Calculations on a (0001) surface slab of NiCu$_{2}$Al$_{2}$ intermetallic (thickness: approx. 10 Å, indexing: ordered cell, substitution: Mg for outermost Al) with DFT-LDA yield a work function of 4.26 eV.

With PET-OMAD-S (machine-learned potential), we obtain for Pt$_{3}$GeBi$_{5}$ in P31m a formation energy of -0.24 eV per atom.